* C_ad on Mo(110): rev-vdW-DF2 nearest-neighbour C_ads–Mo_surf distance 1.99 Å